HfPtSi [F-43m], +2% biaxial strain in the (110) plane by PBE => energy relative to the unstrained structure 12.16 meV/atom, mean in-plane stress σ_∥ (positive = tensile) 5.055 GPa
Ta2O5 [Pmmn], +2.25% biaxial strain in the (001) plane by PET-OMat-S (machine-learned potential) => energy relative to the unstrained structure 22.84 meV/atom, mean in-plane stress σ_∥ (positive = tensile) 10.96 GPa